Computed values

Formula & Symmetry & Theory & Result \\
\hline
La2MgS4 & Pnma & r2SCAN+rVV10 & dE_g/dP -11.1 meV/GPa; calculated bandgap volume deformation potential αV 0.61 eV; calculated direct-gap volume deformation potential aV 0.67 eV; B 55.4 GPa \\
rhombohedral VCrO₃ & R3c, #161 & r2SCAN+U & dE_g/dP -5.2 meV/GPa; calculated bandgap volume deformation potential αV 1.19 eV; calculated direct-gap volume deformation potential aV 1.08 eV; normalized volume derivative of the magnetic moment, (V/M)(dM/dV) 0.32; B 229 GPa \\